Computed values

| Compound | Space group | Case | Theory | Remark | Result |
|---|---|---|---|---|---|
| molybdenite (MoS2) | No. 194 | complex formed by a F atom occupying a S lattice site and a Re atom occupying a Mo lattice site (FS–ReMo), 2H polytype, at the measured lattice, charge 0 | r²SCAN | - | 2-atom average of the S net atomic charge (Bader) at 4.0 Å from the defect center -0.60 e; 2-atom average of the Mo net atomic charge (Bader) at 4.2 Å from the defect center 1.26 e; 2-atom average of the S net atomic charge (Bader) at 4.4 Å from the defect center -0.62 e |
| zinc-blende ZnS(110), with one H2S for each top Zn, a third of them split into SH and H | - | surface S atom (bonded to H, and to 2 O of the adsorbate; 0.9 Å above the adsorbate-free surface's top heavy atom) beside reacted O3 (split into HO2 (with H from the slab, on S) and HOS (with SH from the slab, on Zn)), coverage 0.82 per nm² | r²SCAN on r²SCAN+rVV10 geometries | the surface is metastable, as it has a lower form; other products may be lower | ground-state Bader charge of S 1.85 e |